Relaxed structures from a DFT study of the ligand transfer F* + AlCl(CH3)2 → Cl* + AlF(CH3)2, which hands Cl to a top Sc atom (originally bonded to 5 F) on ScF3(100) at its fivefold site

They can include metastable forms and reference structures, such as a clean host or a free molecule. Learned potentials proposed many of the starting structures, and made any amorphous part.

A slab (AlC2ClF90H6Sc30), relaxed in r2SCAN+rVV10 with the first 35 atoms held:
130
Lattice="12.7155 0 0 0 12.7155 0 0 0 27.5" pbc="T T F"
F 8.837 1.39 6.002
F 1.21 3.934 6.002
F 6.298 6.477 6
F 11.379 9.02 6.001
F 3.749 11.561 6.002
Sc 8.912 1.263 7.825
Sc 1.282 3.806 7.824
Sc 6.368 6.349 7.822
Sc 11.455 8.892 7.823
Sc 3.825 11.435 7.824
F 10.866 0.598 7.906
F 0.639 1.844 7.917
F 3.237 3.141 7.907
F 5.725 4.387 7.915
F 8.323 5.684 7.906
F 10.812 6.931 7.918
F 0.694 8.227 7.902
F 3.183 9.474 7.919
F 5.78 10.771 7.904
F 8.268 12.017 7.918
F 4.487 0.663 8.087
F 6.963 1.904 8.101
F 9.573 3.205 8.089
F 12.049 4.447 8.099
F 1.943 5.748 8.091
F 4.419 6.989 8.096
F 7.029 8.292 8.088
F 9.506 9.533 8.1
F 12.117 10.835 8.087
F 1.877 12.076 8.102
Sc 0.005 0.001 8.293
Sc 5.091 2.544 8.293
Sc 10.177 5.087 8.293
Sc 2.548 7.63 8.292
Sc 7.634 10.173 8.293
F 8.976 1.128 9.995
F 1.352 3.692 9.981
F 6.434 6.221 9.973
F 11.499 8.777 10.007
F 3.915 11.321 9.972
F 12.6 0.185 10.195
F 4.986 2.689 10.206
F 10.115 5.283 10.197
F 2.476 7.75 10.208
F 7.547 10.339 10.204
F 1.887 12.06 11.832
F 6.977 1.875 11.924
F 9.542 3.188 11.896
Sc 1.293 3.799 11.934
Sc 6.368 6.353 11.926
Sc 3.805 11.443 11.924
F 4.424 0.647 12.028
Sc 8.907 1.265 11.969
F 12.087 4.43 11.993
F 1.901 5.718 12.034
F 4.447 6.962 11.992
F 6.969 8.274 11.951
Sc 11.441 8.891 11.989
F 9.508 9.501 12.016
F 12.062 10.825 11.976
F 10.825 0.646 12.226
F 0.664 1.896 12.203
F 3.194 3.193 12.23
F 5.758 4.446 12.212
Sc 10.182 5.068 12.216
F 8.279 5.734 12.207
F 0.645 8.269 12.211
F 3.202 9.533 12.198
F 5.706 10.842 12.217
Sc 0.009 12.702 12.217
Sc 5.109 2.533 12.266
F 10.836 6.97 12.265
Sc 2.55 7.623 12.269
Sc 7.619 10.17 12.258
F 8.299 12.07 12.254
F 8.733 1.554 13.998
F 1.208 3.879 14.017
F 6.335 6.51 14.003
F 11.403 9.109 14.016
F 3.582 11.609 13.999
F 5.218 2.417 14.222
F 10.201 4.765 14.174
F 2.673 7.5 14.217
F 7.555 9.993 14.198
F 0.418 12.493 14.158
F 10.931 0.691 15.056
F 10.816 6.936 15.634
Sc 9.121 1.224 15.917
Sc 1.345 3.781 15.925
Sc 6.373 6.379 15.918
Sc 3.699 11.493 15.917
F 8.383 12.091 15.927
F 0.613 8.242 15.98
Sc 11.405 8.857 15.999
Sc 12.548 0.019 16.078
F 3.208 3.145 16.11
F 5.816 4.477 16.117
F 9.506 9.488 16.145
F 3.13 9.606 16.139
F 5.586 10.847 16.066
F 0.645 1.902 16.211
Sc 10.231 5.084 16.168
F 8.278 5.712 16.154
F 12.048 10.798 16.221
F 4.416 0.595 16.27
F 7.202 1.835 16.301
F 9.638 3.156 16.332
F 12.166 4.413 16.271
F 1.926 5.633 16.271
F 4.511 6.957 16.275
Sc 2.529 7.629 16.344
F 6.98 8.213 16.339
Sc 7.589 10.215 16.309
Sc 5.239 2.497 16.354
F 1.819 12.116 16.44
Cl 10.814 0.565 17.838
F 11.301 8.276 17.941
F 10.396 5.733 18.051
F 7.531 10.432 18.125
F 5.118 2.634 18.175
F 2.447 7.717 18.171
H 8.41 8.026 19.138
Al 10.8 7.091 19.194
H 0.511 6.321 19.453
C 9.102 7.685 19.915
C 12.395 6.52 20.136
H 8.597 6.894 20.478
H 9.22 8.529 20.6
H 12.222 5.61 20.719
H 0.04 7.278 20.837

A slab (AlC2ClF90H6Sc30), relaxed in r2SCAN+rVV10 with the first 35 atoms held:
130
Lattice="12.7155 0 0 0 12.7155 0 0 0 27.5" pbc="T T F"
F 8.837 1.39 6.002
F 1.21 3.934 6.002
F 6.298 6.477 6
F 11.379 9.02 6.001
F 3.749 11.561 6.002
Sc 8.912 1.263 7.825
Sc 1.282 3.806 7.824
Sc 6.368 6.349 7.822
Sc 11.455 8.892 7.823
Sc 3.825 11.435 7.824
F 10.866 0.598 7.906
F 0.639 1.844 7.917
F 3.237 3.141 7.907
F 5.725 4.387 7.915
F 8.323 5.684 7.906
F 10.812 6.931 7.918
F 0.694 8.227 7.902
F 3.183 9.474 7.919
F 5.78 10.771 7.904
F 8.268 12.017 7.918
F 4.487 0.663 8.087
F 6.963 1.904 8.101
F 9.573 3.205 8.089
F 12.049 4.447 8.099
F 1.943 5.748 8.091
F 4.419 6.989 8.096
F 7.029 8.292 8.088
F 9.506 9.533 8.1
F 12.117 10.835 8.087
F 1.877 12.076 8.102
Sc 0.005 0.001 8.293
Sc 5.091 2.544 8.293
Sc 10.177 5.087 8.293
Sc 2.548 7.63 8.292
Sc 7.634 10.173 8.293
F 8.911 1.184 10.01
F 1.282 3.708 9.974
F 6.406 6.22 9.973
F 11.516 8.789 9.97
F 3.867 11.328 9.977
F 12.709 0.133 10.208
F 5.108 2.678 10.205
F 10.132 5.207 10.209
F 2.483 7.767 10.209
F 7.565 10.303 10.205
Sc 1.274 3.808 11.93
Sc 6.362 6.351 11.926
Sc 11.452 8.897 11.925
Sc 3.824 11.434 11.931
F 4.509 0.624 11.985
Sc 8.911 1.263 11.997
F 3.165 3.131 12.025
F 9.575 3.179 12.024
F 1.946 5.713 12
F 4.461 7.025 12.015
F 7.039 8.244 11.969
F 9.553 9.577 12.008
F 12.146 10.792 11.993
F 10.809 0.577 12.102
F 12.098 4.484 12.087
F 1.931 12.123 12.054
F 0.605 1.925 12.236
F 6.993 1.946 12.168
Sc 5.078 2.541 12.236
F 5.684 4.462 12.229
F 8.245 5.679 12.18
F 10.775 7.014 12.168
F 0.623 8.218 12.198
F 3.143 9.554 12.215
F 5.704 10.751 12.175
F 8.217 12.085 12.214
Sc 10.173 5.085 12.275
Sc 2.546 7.623 12.273
Sc 7.634 10.161 12.266
Sc 0.004 12.71 12.271
F 9.026 1.335 14.021
F 1.41 3.913 14.008
F 6.323 6.481 14.002
F 11.401 9.025 13.993
F 3.824 11.592 14.001
F 4.775 2.52 14.202
F 10.222 5.076 14.226
F 2.609 7.516 14.229
F 7.632 9.969 14.21
F 12.704 12.582 14.23
F 6.934 1.914 15.666
Sc 1.308 3.799 15.925
Sc 6.37 6.373 15.918
Sc 11.449 8.909 15.912
Sc 3.806 11.449 15.914
F 8.254 12.076 15.947
Sc 8.862 1.274 16.015
F 0.69 1.915 15.987
F 5.703 4.475 16.138
F 0.608 8.268 16.119
F 3.205 9.573 16.12
F 10.77 0.631 16.178
Sc 5.11 2.525 16.202
F 9.515 3.169 16.155
F 12.168 4.403 16.223
F 8.218 5.715 16.184
F 10.849 7.034 16.15
F 9.589 9.502 16.239
F 5.67 10.825 16.159
F 1.936 12.05 16.162
Sc 12.696 0.006 16.349
F 4.424 0.608 16.323
F 1.932 5.652 16.271
F 4.508 6.955 16.279
F 6.977 8.206 16.301
Sc 7.639 10.18 16.348
F 12.08 10.759 16.301
F 3.167 3.166 16.423
Sc 10.194 5.072 16.366
Sc 2.551 7.622 16.374
F 8.249 1.368 17.947
F 5.763 2.409 18.078
F 10.198 5.144 18.193
F 2.507 7.717 18.198
F 7.638 10.305 18.173
Cl 0.146 0.235 18.646
Al 7.063 1.818 19.222
H 6.229 12.108 19.256
H 8.035 4.186 19.415
C 6.325 0.198 19.99
C 7.736 3.399 20.114
H 5.334 0.378 20.418
H 8.624 3.178 20.714
H 6.998 3.83 20.797
H 6.947 12.513 20.794

A slab (ClF89Sc30), relaxed in r2SCAN+rVV10 with the first 35 atoms held:
120
Lattice="12.7155 0 0 0 12.7155 0 0 0 27.5" pbc="T T F"
F 8.837 1.39 6.002
F 1.21 3.934 6.002
F 6.298 6.477 6
F 11.379 9.02 6.001
F 3.749 11.561 6.002
Sc 8.912 1.263 7.825
Sc 1.282 3.806 7.824
Sc 6.368 6.349 7.822
Sc 11.455 8.892 7.823
Sc 3.825 11.435 7.824
F 10.866 0.598 7.906
F 0.639 1.844 7.917
F 3.237 3.141 7.907
F 5.725 4.387 7.915
F 8.323 5.684 7.906
F 10.812 6.931 7.918
F 0.694 8.227 7.902
F 3.183 9.474 7.919
F 5.78 10.771 7.904
F 8.268 12.017 7.918
F 4.487 0.663 8.087
F 6.963 1.904 8.101
F 9.573 3.205 8.089
F 12.049 4.447 8.099
F 1.943 5.748 8.091
F 4.419 6.989 8.096
F 7.029 8.292 8.088
F 9.506 9.533 8.1
F 12.117 10.835 8.087
F 1.877 12.076 8.102
Sc 0.005 0.001 8.293
Sc 5.091 2.544 8.293
Sc 10.177 5.087 8.293
Sc 2.548 7.63 8.292
Sc 7.634 10.173 8.293
F 8.991 1.16 9.992
F 1.352 3.696 9.982
F 6.421 6.233 9.973
F 11.525 8.8 9.975
F 3.929 11.316 9.976
F 12.597 0.157 10.198
F 4.983 2.683 10.205
F 10.112 5.211 10.207
F 2.466 7.754 10.211
F 7.524 10.313 10.205
F 1.899 12.08 11.825
F 6.989 1.909 11.909
Sc 1.294 3.806 11.936
Sc 6.369 6.35 11.929
Sc 11.442 8.894 11.929
Sc 3.811 11.444 11.927
F 4.459 0.634 12.028
Sc 8.908 1.263 11.968
F 9.571 3.176 12.035
F 12.099 4.452 12.006
F 1.924 5.721 12.036
F 4.449 6.993 12.012
F 6.995 8.266 11.974
F 9.527 9.532 11.98
F 12.084 10.811 12.032
F 10.823 0.619 12.216
F 0.644 1.906 12.202
F 3.189 3.167 12.219
F 5.729 4.454 12.206
F 8.27 5.713 12.198
F 10.818 6.998 12.163
F 0.629 8.265 12.216
F 3.179 9.543 12.196
F 8.277 12.067 12.192
Sc 0.017 12.709 12.221
Sc 5.112 2.533 12.267
Sc 10.189 5.077 12.268
Sc 2.548 7.629 12.275
Sc 7.623 10.166 12.264
F 5.701 10.809 12.263
F 8.68 1.421 13.99
F 1.241 3.891 14.011
F 6.317 6.499 13.995
F 11.336 9.015 14.005
F 3.567 11.615 13.999
F 5.218 2.409 14.223
F 10.298 5.054 14.217
F 2.598 7.554 14.235
F 7.679 9.999 14.21
F 0.44 12.491 14.157
F 10.919 0.607 15.038
Sc 9.12 1.196 15.907
Sc 1.356 3.801 15.924
Sc 6.39 6.361 15.91
Sc 11.412 8.905 15.919
Sc 3.705 11.499 15.915
F 5.598 10.84 16.012
F 8.394 12.052 16.002
Sc 12.561 0.047 16.073
F 3.216 3.142 16.13
F 9.67 3.101 16.113
F 5.803 4.471 16.108
F 8.266 5.72 16.106
F 0.585 8.3 16.137
F 0.661 1.908 16.164
F 10.86 7.029 16.174
F 3.135 9.616 16.165
F 12.06 10.802 16.227
F 4.425 0.587 16.285
F 7.204 1.814 16.302
F 12.217 4.426 16.288
F 1.959 5.658 16.254
F 4.52 6.979 16.27
F 6.998 8.212 16.291
F 9.565 9.504 16.327
Sc 7.58 10.2 16.335
Sc 5.246 2.494 16.362
Sc 10.227 5.052 16.358
Sc 2.555 7.637 16.375
F 1.824 12.115 16.441
Cl 10.856 0.609 17.832
F 7.41 10.373 18.146
F 5.14 2.637 18.182
F 10.135 5.088 18.183
F 2.481 7.717 18.2
